Simulation summary

Within harmonic transition-state theory on RPBE//rev-vdW-DF2, the surface reaction AlH(CH3)2Cl(ads) + Rh(CO)2(ads) → Rh(CH3)(CO)2(ads) + AlH(CH3)Cl(ads) on Al/Rh-terminated RhAl(110) (remark: the barrier may be far too high, as the path may not begin at the reactant's lowest pose) is found to have a log10 of the reverse reaction rate per site in s⁻¹ at unit coverages and 300 °C of 0.8.

Within HSE, a Si3≡Si• dangling bond near the Si2N2O/Si(001) interface (1.0 Å into the Si from interface 2, total charge +1, reaction: Si-H + H on an anion → bare Si + H2) (remark: one path at one site in one model; the H2 is bound to the site; this method missed its lab check) is found to have an E_a (forward) of 0.80 eV, a reverse barrier of 0.17 eV and a total-energy change from initial to final state of 0.62 eV.

Within HSE06-D3(BJ)//r²SCAN+rVV10, the reaction [C8H17O3P]H* + RuO4 → [C8H17O3P]ORuO2(OH)* at a full inhibitor layer of octylphosphonic acid (bound by OctPO3H2 + OH* → PC8H18O3* + H2O; 0.7 per nm²) on amorphous SiO2 with a methylated surface, used as a model of SiOCH, having 2.8 Si-CH3 and 1.4 OH per square nanometer (1.45 nm² supercell) (remark: not checked against measurements; one patch of a glass that a learned potential made; the slab may have a lower form) is found to have an E(adsorbed products) − E(separated reactants) of -2.29 eV.

Within RPBE//rev-vdW-DF2, cyclo[CH2CH2CH2CHCH] adsorbed on Si-terminated CoSi2(111) (remark: the same calculation in rev-vdW-DF2 missed its lab check) is found to have an adsorption energy (negative values indicate binding) of 0.24 eV and a formation energy relative to CH4(g) and H2(g) of 5.61 eV.